DFT results

monoclinic AlIn₃P₂Sb₂ (Pm), Sn incorporated on the P sublattice (Sn_P) (next to 1 Al and 3 In), substitution level 1/8 by mBEEF (remark: doubtful: it includes the strain energy of another functional's geometry) → substitution energy 1.45 eV
cubic CuNiMg₂ (Fm3̄m), (110) surface plane, 6.5 Å thick film by r2SCAN+rVV10 → E_vac − EF 4.16 eV
trigonal PbLaSbO₆ (P312), (112̄0) surface plane, 5.5 Å thick film by r2SCAN+rVV10 (remark: doubtful: it includes the strain energy of another functional's geometry) → surface energy per unit area 1.23 J m-2
Y6Rh5Cu (Cmmm) by HSE → electronic density of states near the Fermi level (within about 0.4 eV) 0.442 states/eV per atom
orthorhombic Ta₅Si₃ (Fmmm), Co incorporated on the Si sublattice (Co_Si) (site 1 of 3), substitution level 1/12 by AM05 → electronic density of states near the Fermi level (within about 0.4 eV) 0.427 states/eV per atom
tetragonal Pt₂MnTa (I4/mmm) by r²SCAN → magnetic moment per atom 0.76 Bohr magnetons per atom
trigonal Al₂NbSr₃O₉ (P3̄m1), neutral Sr-on-Al antisite defect (Sr_Al), 45-atom supercell by HSE → electronic density of states near the Fermi level (within about 0.4 eV) 0.253 states/eV per atom
monoclinic Ga₅NPAs₃ (Cm), (010) surface plane, 3.8 Å thick film by SG4 (remark: doubtful: it includes the strain energy of another functional's geometry) → surface energy per unit area 0.50 J m-2